First-principles data

| compound | symmetry | theory | result |
|---|---|---|---|
| Cu2CdTiTe4 | P-42m | HSE | calculated minimum direct band gap 2.05 eV |
| AgScS2 | R-3m | r2SCANh | volume per atom 19.5 Å³ per atom |
| La2MgS4 | Pnma | HSE | volume per atom 28.3 Å³ per atom |
| K2VCoAs2 | P-4m2 | r²SCAN | magnetic moment 0.11 μB per atom |
| K2CuAuBr6 | P21 | r2SCAN+rVV10 | ΔEf -0.96 eV per atom |
| Mg2CdP2 | P3m1 | r2SCAN+rVV10 | volume per atom 19.8 Å³ per atom |
| VCrNiGa | F-43m | r²SCAN | volume per atom 12.7 Å³ per atom |
| chromium(II,III) fluoride (Cr2F5) | C2/c | r2SCAN+rVV10 | magnetic moment 0.00 μB per atom |
| BiGa(BO3)2 | C2 | HSE | calculated minimum direct band gap 5.88 eV; theoretical density 4.50 g/cm3; ΔE vs. competing phases -1 meV atom⁻¹ |
| Ba2HgAs2 | I4/mmm | r2SCAN+rVV10 | volume per atom 37.1 Å³ per atom |
| Hf2Ga7 | P4/mmm | GGA-PBE | magnetic moment 0.00 μB per atom |
| BiXeF9 | P-1 | r2SCAN+D4 | ΔEf -1.39 eV per atom |
| EuIr2B2 | Fddd | GGA-PBE | magnetic moment 1.37 μB per atom |
| Fe3CoP4 | Pmc21 | r²SCAN | theoretical density 6.45 g/cm3; ΔE vs. competing phases 12 meV atom⁻¹; E_coh 4.48 eV per atom; D(EF) 0.18 per eV per atom |
| CaCe2Os3Si3 | P4/nmm | r²SCAN | volume per atom 20.4 Å³ per atom |
| CaMoN2 | P63mc | r²SCAN | calculated band-gap energy 0.09 eV |